Simulation summary

## HfZrSi2O8 (P-42m)
PBEsol results
median optical transition energy: 8.748 eV

## TlZnI3 (C2/m)
r2SCAN+rVV10 results
median optical transition energy: 5.744 eV

## Xe (Fm-3m)
HSE06+BSE results
median optical transition energy: 8.253 eV

## MgHgGe2P4 (I-4), +2.4% strain along the [001] axis, no transverse cell relaxation
LAK results
median optical transition energy: 4.322 eV